Compound; Method; E_v(NaF) - E_v(Sr₂TiO₄) [eV]; E_c(NaF) - E_c(Sr₂TiO₄) [eV]
Fm-3m NaF(100) on I4/mmm Sr2TiO4(001); r²SCAN+rVV10 with HSE06 band edges; -3.64; 1.66